First-principles data

Task: estimate the DFT (r2SCAN) result for HfScN2 [I41/amd].
Answer: bulk modulus B 249 GPa

Task: estimate the r2SCAN+U result for CsCoMn2O6 [C2/m].
Answer: volume per atom 15 A^3/atom

Task: estimate the r2SCAN+rVV10 result for Sn5PbO12 [Cmmm].
Answer: calculated density 7.45 g/cc, energy above the convex hull of competing phases 7 meV per atom and crystal binding energy relative to isolated atoms 4.83 eV per atom

Q: What does PBEsol+U+V give for santarosaite (CuB2O4) (element: Cu)?
A: The mean Hubbard parameter U from linear-response calculations is 9.02 eV, the metal–ligand Hubbard ⟨V⟩ (LR) is 0.97 eV and the d character of the VBM (PBEsol+U+V) is 4 %.

Task: estimate the r2SCAN+rVV10 result for Sc2KTe3 [P-3m1].
Answer: bulk modulus B 43 GPa

Q: What does DFT (r2SCAN) give for MoB2 [R-3m]?
A: The calculated density is 7.23 g/cc, the energy above the convex hull of competing phases is 59 meV per atom, the crystal binding energy relative to isolated atoms is 6.39 eV per atom and the density of states at the Fermi energy is 0.27 per eV per atom.
Measurements on MoB2 (phase not stated) find a density of 7.8 g/cm³ and a cohesive energy of 446.1 kcal/mol (derived from the formation enthalpy).

Task: estimate the DFT (PBEsol) result for CoBe3Al2 [P63/mmc].
Answer: heat of formation -0.3 eV per atom

Q: What does hybrid DFT (HSE06) give for Ta2O3Cl3 [Amm2]?
A: The volume per atom is 28 A^3/atom.

Task: estimate the a learned potential, harmonic, on a structure that the potential relaxed and DFT didn't result for CoMgB4 [Cmmm].
Answer: wavenumber of the lowest-lying q = 0 optical phonon computed with an ML potential (negative for an unstable mode) 216 1/cm, highest Γ-point phonon frequency without LO-TO splitting (machine-learning potential) 1035 1/cm, MLIP-predicted frequency of the softest cell-doubling mode (negative for an unstable mode) 144 1/cm, imaginary soft-mode frequency from an ML potential (most negative value, 0 if none) 0 1/cm, maximum phonon frequency (machine-learning potential) 1052 1/cm and ⟨ωph⟩ (ML potential) 507 1/cm

Task: estimate the G0W0 from PBEsol result for AgMnSe2 [Cm].
Answer: excited-electron lifetime at 2 eV from one-shot GW on top of PBEsol 2.2 fs, inelastic mean free path λ for electrons at 2 eV from one-shot GW with a PBEsol starting point 0.7 nm, inelastic mean free path λ for electrons at 5 eV from one-shot GW with a PBEsol starting point 1.4 nm, τh at 2 eV (G₀W₀, PBEsol starting point) 4.5 fs, inelastic mean free path λh for holes at 2 eV from one-shot GW with a PBEsol starting point 1.2 nm and PBEsol-based G₀W₀ electron inelastic mean free path ratio (majority over minority spin) at 2 eV 18.0

Task: estimate the DFT (r2SCAN) result for Co3Ni2O9 [P-1].
Answer: shear modulus of elasticity 114 GPa and Young's modulus of elasticity 293 GPa

Q: What does r2SCAN+rVV10 give for ScPtTe [P4/nmm]?
A: The shear modulus of elasticity is 30 GPa and the Young's modulus of elasticity is 81 GPa.

Q: What does hybrid DFT (HSE06) give for AlSi3O2N4H [Amm2]?
A: The calculated minimum vertical gap between the valence and conduction bands is 5.94 eV.

Task: estimate the hybrid DFT (HSE06) result for NbGaBa2N4 [Cmc21].
Answer: heat of formation -0.9 eV per atom

Q: What does HSE06 with spin-orbit coupling where it matters, over all directions give for PtPdSe2 [Pmmm] (carriers: both)?
A: The electron effective mass m* is 0.68 m_0.

Q: What does r2SCAN+rVV10 give for ordered Ba0.75Ca0.25CeAs2 [R-3m]?
A: The heat of formation is -1.5 eV per atom.